According to rev-vdW-DF2, the decomposition of surface-bound MoO$_{2}$Br$_{2}$ to surface-bound MoOBr$_{2}$ and O on Mo(110) with 10.7 coadsorbed Si atoms per nm² (surface cell area 1.12 nm²) (remark: this method missed its lab check on clean surfaces' barriers; the barrier may be far too high, as the path may not begin at the reactant's lowest pose; only an estimate, as no saddle converged) has an apparent activation energy relative to the gas-phase reactant of -1.50 eV and a change in transition-state energy from the clean surface, with both energies relative to the gas of 3.58 eV.
According to rev-vdW-DF2, the reaction Ru(acac)3* → Ru(acac)2* + acac* on Ru(0001) precovered with 0.6 acac per nm² (1.59 nm² cell, acac: acetylacetonate) (remark: this method missed its lab check on clean surfaces' barriers; the barrier may be too high, as the path starts above the reactants' lowest state; any barrier to entering the layer is left out; DFT didn't follow the whole path) has an apparent activation energy relative to the gas-phase reactant of -2.05 eV.